Simulation summary

Cd4STe3 (Pmn21) by HSE06 (remark: doubtful: it includes the strain energy of another functional's geometry) => ΔEf -0.6 eV atom⁻¹
Hg4CdSe2Te3(11-20) surface (R3m), 6.8 Å film by HSE06 => computed direct band gap 1.483 eV
α-cristobalite BeF2 (P4_12_12) by HSE06 => computed energy band gap 10.3 eV
rutile IrO2(100) surface, 11.2 Å film by PBEsol (remark: doubtful: the cells may differ in a second way, such as a distortion that only some of them made, so their differences needn't come from the stated change) => electronic DOS in a window of about ±0.2 eV centered on the Fermi energy 0.797 states/eV per atom
Al3BP3As (Pmm2), C_As center, 1 in 4 by MACE-MPA-0+D3(BJ) (machine-learned potential) => ΔE_sub 0.7 eV
MoWTa2Se8 (P-6m2) by rMS-RPBEl => electronic DOS in a window of about ±0.4 eV centered on the Fermi energy 0.362 states/eV per atom
Y2Cs2S3Te(11-20) surface (P3m1), 8.3 Å film by HISS+SOC => CBM depth below vacuum 1.4 eV
RhIr2Fe(110) surface (Pmm2), 4.3 Å film by r2SCAN (remark: not the ground state) => net magnetic moment μ 0.8 Bohr magnetons per atom
Fe4Mn(001) surface (I4/mmm), 14.0 Å film by PBEsol => nearest-neighbor distance averaged over all atoms 2.403 Å, film thickness (nucleus to nucleus) 12.58 Å, shortest interatomic distance 2.397 Å
ZrLa2CaO6 (R-3) by PBEsol => Debye temperature ΘD from the average sound velocity 423.5 K
BiSn2In9 (P4/mmm), Bi_Sn (q = 0) center, 24-atom cell, from the pure elements by HSE06 (remark: doubtful: it includes the strain energy of another functional's geometry) => ΔEf 0.0 eV
CsICl6(11-20) surface (R-3m), 10.0 Å film by HSE06 => nearest-neighbor distance averaged over all atoms 2.605 Å, film thickness (nucleus to nucleus) 8.745 Å, shortest interatomic distance 2.437 Å